nickel (space group Fm-3m, #225), O atom adsorption on the (111) surface, surface: vicinal (557) (no reconstruction), step: type A (close-packed, square microfacet), terrace width: 12.0 Å, coverage: 1 O per 7.3 Å of step, site: terrace-center fcc, coordination: 3 terrace Ni | PBEsol (remark: converged only to about 0.04 eV) | work function change relative to the clean surface: 0.12 eV
the gas-phase ligand exchange IrCp(CO)2 + AlH3 → IrH(CO)2 + AlH2Cp | ωB97M-V//ωB97X-D3(BJ) (remark: not checked against measurements; one step's saddle wasn't found in DFT) | enthalpy change at 298 K from the separated reactants to the singlet activated complex of step 1 of 2: 38.3 kJ mol⁻¹
Cu (space group Fm-3m), Hf on Cu's site at the 1/2⟨110⟩ 60° dislocation, Burgers vector 1/2⟨110⟩, line along ⟨110⟩, glide plane (111), one defect per 7.6 Å of line | PBEsol | nearest-neighbor distance of Hf at the dislocation core: 2.57 Å | Loewdin partial charge of the hafnium atom at the dislocation core: -0.62 e | lowest-energy site to core center distance: 3.5 Å | excess Voronoi volume of its most stable site in the clean dislocation core: 5.9 %
OH-terminated amorphous SiO<sub>2</sub> (4.1 OH nm⁻²), band of the O-H stretch of OH bonded to Si (2 modes per cell) at the reacting site before the step O-H* + Si(nPr)Cl3 → O-Si(nPr)Cl2* + HCl, 1.5 nm² per periodic cell | rev-vdW-DF2 (remark: not checked against measurements; one small patch, and a learned potential made the glass) | IR intensity per cell with the field normal to the surface: 61 km/mol
Au on Pt(100) in pseudomorphic registry, 1 ML film | r2SCAN+rVV10 | work function: 5.36 eV | shortest distance between the first layer and substrate Pt atoms: 2.86 Å | Bader partial charge per atom in the first layer: -0.01 e | layer-resolved Hirshfeld spin moment per atom of the top layer, absolute value: 0.00 μB | ε<sub>d</sub> − E<sub>F</sub> (top layer): -3.45 eV
β-gallia, O<sub>i</sub>-O<sub>i</sub> associate, ground-state structure at each charge state q | DD-r2SCAN (remark: not checked against measurements) | lowest principal value of the defect elastic dipole, q = +2, Fermi energy at the valence-band maximum (expansion positive): 13.1 eV | P<sub>2</sub> (principal elastic dipole components ordered P<sub>1</sub> ≤ P<sub>2</sub> ≤ P<sub>3</sub>, positive = expansive), q = +2, E<sub>F</sub> = E<sub>VBM</sub>: 18.1 eV | elastic dipole tensor, max. principal value (q = +2, E<sub>F</sub> at VBM, > 0 for expansion): 27.1 eV
Ne + Na system (two neutral atoms in free space), spin treatment: unrestricted, state: lowest found | scalar-relativistic ωB97M-V (remark: unlike r2SCAN's) | N<sub>α</sub> − N<sub>β</sub> at R = 0.1 Å: 1 | N<sub>α</sub> − N<sub>β</sub> at R = 0.45 Å: 1 | N<sub>α</sub> − N<sub>β</sub> at R = 0.5 Å: 1
planar-constrained hexagonal h-AlN with 16.7% of the cations replaced by Y, epitaxial constraint: wurtzite-phase (0001), biaxial strain +2%, single quasirandom configuration, Al<sub>40</sub>Y<sub>8</sub>N<sub>48</sub> | r2SCAN+rVV10 (remark: not checked against measurements) | cell parameter a: 3.288 Å | c-axis lattice constant: 4.537 Å
single interstitial Ru atom in a-MgSiO<sub>3</sub>, total charge -1, E<sub>F</sub> halfway between the band edges, sample mean over cells with the metal at each cell's lowest-energy site | PBEsol on r2SCAN geometries (remark: not checked against measurements; a learned potential made the glass) | dissolution energy relative to bulk Ru: 4.89 eV | solution energy with a gas-phase Ru atom as reference: -2.88 eV
gaseous SiH2I2, name: diiodosilane | ωB97M-V//ωB97X-D3(BJ) | I 5p component of the MO hosting the attached electron after geometry relaxation of the anion: 42 % | Si 3p component of the MO hosting the attached electron after geometry relaxation of the anion: 35 % | Si 3s component of the MO hosting the attached electron after geometry relaxation of the anion: 18 % | r.m.s. radius of the attached electron's orbital in the geometry-optimised anion: 2.5 Å
pristine Pt(111), MoO2Cl2 adsorbed on a full inhibitor layer of butanethiol (bound by BuSH → C4H9S* + ½ H2; 5.4 per nm²), in-plane cell area 1.67 nm² | transition-state theory on r2SCAN+rVV10 (remark: not checked against measurements; with estimated vibrations) | molecular desorption activation energy from the local Arrhenius slope at 400 °C: 0.45 eV | log10 of the desorption prefactor of the molecularly adsorbed species in s⁻¹ at 400 °C: 16.4 | log10 of the first-order rate constant for molecular desorption in s⁻¹ at 250 °C: 12.1 | log10 of the first-order rate constant for molecular desorption in s⁻¹ at 400 °C: 13.1
the Σ77 (645)[11-2] symmetric tilt grain boundary in fcc Ir | PBEsol + Landauer transport (remark: the same calculation in r2SCAN missed its lab check) | RA product: 0.476 fΩ m² | mean electron reflectivity: 48.1 % | Landauer conductance per unit area: 1.009 ×10¹⁵ S/m²
CuAl2 (space group I4/mcm), free-standing 0.6 nm diameter [100] nanowire, 12 atoms per repeat, as Al8Cu4 | r2SCAN | N<sub>broken</sub>/N<sub>bulk</sub> for bonds no longer than 3.06 Å in the ideal cut: 42 % | ratio of undercoordinated to total atoms N<sub>uc</sub>/N<sub>tot</sub> for the ideal bulk truncation: 92 %
the reaction H2* → 2 H* on Mo(110) precovered with 2.3 PhEt per nm², 1.75 nm² cell, PhEt: ethylbenzene | RPBE//rev-vdW-DF2 | reverse barrier height, E<sub>b</sub>,rev, from products at infinite separation on the surface: 0.82 eV | transition-state energy relative to the gas-phase reactant: -0.18 eV
inward diffusion of H at the Ni-terminated δ-Ni2Si(100) surface, axes b < a < c, 1.9 H atoms/nm², from its most stable site up to 2.15 Å deep to that 2.15 to 4.3 Å deep, no tunneling | r2SCAN+rVV10 + harmonic transition-state theory on rescaled rev-vdW-DF2 geometries and vibrations (remark: not checked against measurements) | lg(k/s⁻¹) at 200 °C: 6.4 | lg(k/s⁻¹) at 300 °C: 7.6 | lg(k/s⁻¹) at 400 °C: 8.4
OH-terminated a-MoO<sub>3</sub> (4.1 OH/nm²) as a model for molybdenum native oxide, HfCl4 adsorbed on a full inhibitor layer of 3-hexyne (bound by hexyne + H* → C6H11*; 2.7 per nm²), less one molecule per cell,, in-plane cell area 1.46 nm² | r2SCAN+rVV10 (remark: one patch of a glass that a learned potential made) | shortest distance from the molecule's Hf to the surface's O: 2.16 Å | Hf height of the precursor above the pristine layer's top heavy atom: 0.0 Å | net Bader charge on the adsorbed molecule: -0.06 e
AlN, layered hexagonal structure, planar layers (constrained), -1% biaxial strain relative to the wurtzite phase's (0001) plane | r2SCAN+rVV10 (remark: not checked against measurements) | energy relative to the wurtzite film: 519.0 meV per formula unit
substitutional Al_Hf in the a-HfO<sub>2</sub>-based stack between W(110) electrodes, O excess 6.2 nm⁻², 9.3 angstrom from the electrode's outer atomic plane at interface no. 2, inside non-crystalline HfO<sub>2</sub>, bonding partners 7 O, 8.8×10¹³ per square centimetre | r2SCAN (remark: one site in one model; not checked against measurements) | E<sub>form</sub> at the electrode's E<sub>F</sub>, chemical potentials from fcc Al and hcp Hf: 0.49 eV
gaseous CdMe2, name: dimethylcadmium | ωB97M-V without VV10//ωB97X-D3(BJ) (remark: not checked against measurements) | static isotropic electronic polarizability α<sub>iso</sub>: 9.00 Å^3
pristine Ru(0001) surface, etch step HCl(g) → Cl (on 3 Ru) + H (on 3 Ru) (HCl breaking its H-Cl bond), 1.01 nm² slab cell | r2SCAN+rVV10 (remark: not checked against measurements; no saddle was found) | activation barrier from the start of the path: 0.00 eV
m-hafnium dioxide, Si<sub>Hf</sub>-N<sub>i</sub> associate, charge +3, C1 symmetry, local vibrational mode: the 2nd highest of 4 | r2SCAN (remark: its lab check passed, but had no case like this) | harmonic frequency: 887 cm-1 | harmonic wavenumber after ¹⁴N → ¹⁵N isotopic substitution at the defect N atom: 870 cm-1 | ω<sub>harm</sub> (¹⁶O→¹⁸O, one O at 1.36 Å from defect N): 878 cm-1
rock-salt magnesia, Gd<sub>Mg</sub> defect, charge state +1 | r2SCAN | d_Gd–O (6 nearest O): 2.21 Å | harmonic gadolinium–oxygen stretch constant for the 6 closest oxygen atoms: 7.2 eV/Å²
pristine W(110), tetrakis(ethylmethylamido)hafnium adsorbed on a full inhibitor layer of ethanol (bound by EtOH → C2H5O* + ½ H2; 6.7 per nm²), less one molecule per cell,, in-plane cell area 1.48 nm² | r2SCAN+rVV10 (remark: the reference layer relaxed to a lower form) | d<sub>min</sub>(N_molecule–H_inhibitor): 2.65 Å | Hf height of the precursor above the pristine layer's top heavy atom: 3.7 Å | net Bader charge on the adsorbed molecule: 0.01 e
lone Ru adatom on pristine Si(100) (asymmetric dimers, p(2×2) periodicity), including reactions with the surface | rev-vdW-DF2 (remark: the same calculation in r2SCAN+rVV10 missed its lab check; it reacts with the surface, and a lower structure may well be missing) | E<sub>bind</sub> vs. free atom (> 0 if bound): 5.39 eV
polar orthorhombic (Pca21) HfO<sub>2</sub> with La on 6.25% of the cation sites and compensating vacancies on 1.56% of the O sites, (111)-oriented film at -2% biaxial strain, single Hf<sub>30</sub>La<sub>2</sub>O<sub>63</sub> special quasirandom structure | LDA (remark: not checked against measurements) | cell parameter a: 5.164 Å | lattice constant b: 4.968 Å | c-axis lattice constant: 5.023 Å
rhombohedral yttrium oxide fluoride (space group R-3m, #166), Mo<sub>i</sub> defect | HSE06 (remark: a lower state may be missing; less sure for a partly filled d or f shell; the carriers may be the host's own; a charge may not be stable; the host's gap may be too narrow; this method missed its lab check) | (5+/4+) transition level above the valence band: 1.03 eV | (5+/4+) transition level below the conduction band: 5.60 eV
gaseous PbH⁻, anion of: lead monohydride | ωB97M-V//ωB97X-D3(BJ) | GS spin multiplicity: 3
α-AlF<sub>3</sub>(01-12) decorated with a single added AlF<sub>3</sub> unit, reaction Al(HCOO)* + F* + HCOOH(g) → Al(HCOO)2* + HF(g) at the added Al atom (originally bonded to 5 F), 1.92 nm² slab cell | r2SCAN+rVV10 (remark: not checked against measurements; a state may be metastable) | reaction energy of the ligand's uptake: -0.86 eV
bare Cu2O(111), surface O atom (bonded to 3 Cu, and to Hf of the adsorbate; 0.3 Å above the adsorbate-free surface's top heavy atom; one of 2 alike) beside the adsorbed product of the step HfCl4 → HfCl3* + Cl*, coverage 0.81 per nm² | r2SCAN ΔSCF on r2SCAN+rVV10 geometries (remark: its lab check passed, but had no case like this; another termination may be more stable; the surface is metastable, as it has a lower form; the product may have lower forms) | O 1s initial-state shift vs. the substrate line: -0.18 eV
4H-SiC (space group P63mc), Cr on Si's site, 4H polytype, charge -1, spin 3/2, on the quasi-cubic site of Si, about Cs symmetry, nucleus: Si with 4 C at 1.86 to 1.91 Å, 3.13 Å from the atom with the most spin | HSE06 (remark: the isotropic part lacks core polarization) | isotropic hyperfine constant a(²⁹Si): -13.6 MHz | ²⁹Si dipolar hyperfine coupling T (A∥ = a<sub>iso</sub> + 2T): -0.81 MHz
germanium-doped 4H-SiC (P6_3mc) containing 1.0×10²¹ cm⁻³ of substitutional Ge_Si (2.08% of that sublattice), periodic array of neutral dopants, site beside 4 C (hexagonal), at the undoped r2SCAN lattice, a competing form, moved to the site beside 4 C (quasi-cubic), site symmetry 3m | r2SCAN (remark: not checked against measurements) | excess energy over the preferred structure with the dopant on a site of 3m symmetry: 0.04 eV | mean Ge nearest-neighbour bond length: 1.956 Å | shortest bond length around Ge: 1.955 Å | largest first-shell Ge–neighbor separation: 1.957 Å | Ge off-centering distance: 0.01 Å
bulk solid ScF<sub>3</sub> (space group Pm-3m), etch reaction ScF3(s) + 2 HCOOH(g) → ScF(HCOO)2(g) + 2 HF(g) | r2SCAN+rVV10 | net reaction energy per atom removed: 3.29 eV